Compound, Symmetry, Method, Result
Zr2Rh5In, Pbam, DFT-r2SCAN, Zr 4d partial density of states at the Fermi level per eV per Zr atom 0.20; Rh 4d partial density of states at the Fermi level per eV per Rh atom 0.74; In 5s partial density of states at the Fermi level per eV per In atom 0.021; In 5p partial density of states at the Fermi level per eV per In atom 0.21
Ir3ScSi7, "R-3c, No. 167", DFT-r2SCAN, Sc 3d partial density of states at the Fermi level per eV per Sc atom 0.091; Ir 5d partial density of states at the Fermi level per eV per Ir atom 0.029; Si 3p partial density of states at the Fermi level per eV per Si atom 0.020
MoRu6Sc5, "Immm, No. 71", DFT-r2SCAN, Sc 3d partial density of states at the Fermi level per eV per Sc atom 0.30; Mo 4d partial density of states at the Fermi level per eV per Mo atom 0.50; Ru 4d partial density of states at the Fermi level per eV per Ru atom 0.32
Al4AuNi5, "P4/mmm, No. 123", DFT-r2SCAN, Ni 3d partial density of states at the Fermi level per eV per Ni atom 0.53; Au 5d partial density of states at the Fermi level per eV per Au atom 0.11; Al 3p partial density of states at the Fermi level per eV per Al atom 0.26
Pd4Sn3Y2Zn, "P-4m2, No. 115", DFT-r2SCAN, Y 4d partial density of states at the Fermi level per eV per Y atom 0.88; Pd 4d partial density of states at the Fermi level per eV per Pd atom 0.27; Zn 3d partial density of states at the Fermi level per eV per Zn atom 0.011; Sn 5s partial density of states at the Fermi level per eV per Sn atom 0.029; Sn 5p partial density of states at the Fermi level per eV per Sn atom 0.51
Cu4Ge3Y2Zn, "P-4m2, No. 115", DFT-r2SCAN, Y 4d partial density of states at the Fermi level per eV per Y atom 0.56; Cu 3d partial density of states at the Fermi level per eV per Cu atom 0.11; Zn 3d partial density of states at the Fermi level per eV per Zn atom 0.009; Ge 4s partial density of states at the Fermi level per eV per Ge atom 0.020; Ge 4p partial density of states at the Fermi level per eV per Ge atom 0.31
Ag5Al2La, "Immm, No. 71", DFT-r2SCAN, La 5d partial density of states at the Fermi level per eV per La atom 0.87; La 4f partial density of states at the Fermi level per eV per La atom 0.10; Ag 4d partial density of states at the Fermi level per eV per Ag atom 0.059; Al 3p partial density of states at the Fermi level per eV per Al atom 0.61
AlCa4Sn3, "Pmm2, No. 25", DFT-r2SCAN, Ca 3d partial density of states at the Fermi level per eV per Ca atom 0.23; Al 3p partial density of states at the Fermi level per eV per Al atom 0.36; Sn 5s partial density of states at the Fermi level per eV per Sn atom 0.012; Sn 5p partial density of states at the Fermi level per eV per Sn atom 0.17
LaPt2Ga3, Cmcm, DFT-r2SCAN, La 5d partial density of states at the Fermi level per eV per La atom 0.67; La 4f partial density of states at the Fermi level per eV per La atom 0.083; Pt 5d partial density of states at the Fermi level per eV per Pt atom 0.23; Ga 4s partial density of states at the Fermi level per eV per Ga atom 0.024; Ga 4p partial density of states at the Fermi level per eV per Ga atom 0.23
Ni8PY2, "Amm2, No. 38", DFT-r2SCAN, Y 4d partial density of states at the Fermi level per eV per Y atom 0.32; Ni 3d partial density of states at the Fermi level per eV per Ni atom 0.70; P 3p partial density of states at the Fermi level per eV per P atom 0.33
Ag5Ga2In2, "C2/m, No. 12", DFT-r2SCAN, Ag 4d partial density of states at the Fermi level per eV per Ag atom 0.048; In 5s partial density of states at the Fermi level per eV per In atom 0.094; In 5p partial density of states at the Fermi level per eV per In atom 0.39; Ga 4s partial density of states at the Fermi level per eV per Ga atom 0.097; Ga 4p partial density of states at the Fermi level per eV per Ga atom 0.40
MnNi6Cu5, P2/m, DFT-r2SCAN, Mn 3d partial density of states at the Fermi level per eV per Mn atom 0.29; Ni 3d partial density of states at the Fermi level per eV per Ni atom 1.04; Cu 3d partial density of states at the Fermi level per eV per Cu atom 0.25
CaO6PtSr2, "P2_1/c, No. 14", DFT-r2SCAN, Sr 4d partial density of states at the Fermi level per eV per Sr atom 0.067; Ca 3d partial density of states at the Fermi level per eV per Ca atom 0.060; Pt 5d partial density of states at the Fermi level per eV per Pt atom 1.31; O 2p partial density of states at the Fermi level per eV per O atom 0.36
Sr5Cr5O14, R-3m, r2SCAN+U, Sr 4d partial density of states at the Fermi level per eV per Sr atom 0.043; Cr 3d partial density of states at the Fermi level per eV per Cr atom 0.91; O 2p partial density of states at the Fermi level per eV per O atom 0.31
La2Mn12GaGe11, Cm, DFT-r2SCAN, Ge 4p partial density of states at the Fermi level per eV per Ge atom 0.17
In5Sn, C2/m, DFT-r2SCAN, In 5s partial density of states at the Fermi level per eV per In atom 0.099; In 5p partial density of states at the Fermi level per eV per In atom 0.30; Sn 5s partial density of states at the Fermi level per eV per Sn atom 0.072; Sn 5p partial density of states at the Fermi level per eV per Sn atom 0.41